NbRu (space group P4/mmm) / DFT-r2SCAN / net magnetic moment: 0.00 μB/atom
calcite-type vanadium borate / DFT-r2SCAN / density: 4.07 g/cm³ / energy above competing phases: -13 meV/atom / cohesive energy: 6.52 eV/atom
I₂Lu₂Si (space group R3̄m, No. 166) / DFT-HSE06 / theoretical band gap: 0.48 eV
Cu₃Sc₃Zn (space group Cmcm, No. 63) / DFT-r2SCAN / volume: 17.1 Å³/atom
ordered HgSn₀.₅Ge₀.₅P₂ (space group I4̄, No. 82) / DFT-r2SCAN / lattice thermal conductivity along a at 300 K by the Boltzmann equation in r2SCAN: 2.00 W/(m K) / lattice thermal conductivity along b at 300 K by the Boltzmann equation in r2SCAN: 2.00 W/(m K) / lattice thermal conductivity along c at 300 K by the Boltzmann equation in r2SCAN: 1.97 W/(m K) / free path beyond which half of the heat is carried at 300 K by the Boltzmann equation in r2SCAN: 79.3 nm / mean lattice thermal conductivity with one isotope of each element at 300 K by the Boltzmann equation in r2SCAN: 2.02 W/(m K) / share of the heat-carrying phonons' scattering that is by four-phonon collisions at 300 K by the Boltzmann equation in r2SCAN: 23.8 %
Ca₂LaO₆Ru (space group Pc, No. 7) / DFT-r2SCAN / largest atomic moment: 1.60 μB / magnetisation: 0.00 T / lead of parallel spins over the best other order: -15 meV per magnetic atom
Fe8Co2Si (space group C2/m) / r²SCAN, with independent particles / film's extinction coefficient k at 193 nm: 1.62 / film's refractive index n at 193 nm: 1.35
AsClF₂ (space group Ama2, No. 40) / HSEsol / electronic permittivity: 2.13 / lowest optical vibration at Γ: 27 cm⁻¹ / highest vibration at Γ, with the longitudinal shift: 696 cm⁻¹
zeta-C₃Ta₄ / DFT-r2SCAN / phonon-limited resistivity at 300 K: 22.4 μΩ cm; vs measured: TaC0.75 (alloy, γ, Fm-3m): resistivity = 110.8 μΩ cm
ordered Mg₀.₈Zn₀.₂Se(112̄3) (space group R3m, No. 160) / r²SCAN+rVV10 / surface energy: 0.73 J/m2
Al₃GaMn (space group Imma, No. 74) / r²SCAN+DMFT at 600 K with a fixed double counting / resistivity's change with a tenth of the assumed scattering rate: 69 %
scrutinyite-type tin dioxide / r²SCAN+rVV10 / density: 7.08 g/cm³ / cohesive energy: 4.99 eV/atom; vs measured: SnO2 (tetragonal, P42/mnm): cohesive energy = 1370 kJ/mol (atomization energy at 0 K); SnO2 (tetragonal, hexagonal or orthorhombic): density = 6.95 g/cm³
Mg₂O₃V (space group I4/mmm, No. 139) / DFT-r2SCAN / net magnetic moment: 0.00 μB/atom
α-gallium germanium telluride / DD-r²SCANH with spin-orbit coupling / excess of the least direct gap over the band gap by DD-r2SCANH: 0.00 eV
NO₅Sc₅ (space group C2/m, No. 12) / r²SCAN, harmonic / lowest optical phonon at Γ (negative if imaginary) by r2SCAN: 187 cm⁻¹ / highest phonon at Γ without the LO shift by r2SCAN: 573 cm⁻¹ / lowest phonon among the waves that double the cell (negative if imaginary) by r2SCAN: 109 cm⁻¹ / most imaginary phonon (negative, or 0 if there is none) by r2SCAN: 0 cm⁻¹ / top of the phonon spectrum by r2SCAN: 582 cm⁻¹ / mean phonon frequency by r2SCAN: 356 cm⁻¹
Al₅Bi₃O₁₂ (space group Ia3̄d, No. 230) / DFT-r2SCAN / shear modulus: 88 GPa / Young's modulus: 225 GPa